Simulation summary

Calculations on interstitial C in zinc-blende ZnS (space group F-43m) with HSE06 (remark: a lower state may be missing; the host's gap may be too narrow; this method missed its lab check) yield a (+1/0) CTL above the VBM of 1.42 eV, a (+1/0) CTL below the CBM of 1.96 eV, a (0/-1) CTL above the VBM of 2.54 eV, a (0/-1) CTL below the CBM of 0.84 eV, a (-1/-2) CTL above the VBM of 3.05 eV and a (-1/-2) CTL below the CBM of 0.32 eV.